Calculated properties

compound, symmetry, case, method, energy quantum of the softest of the three localised bromine vibrations with the host held fixed [meV], energy quantum of the second-highest of the three localised bromine vibrations with the host held fixed [meV], ħω_max of the three Br modes (fixed host) [meV]
cubic ruthenium monosilicide, Pm-3m, "V_Si–Br complex, Br coordinated by 8 Ru and 6 Si", r²SCAN, 21, 21, 21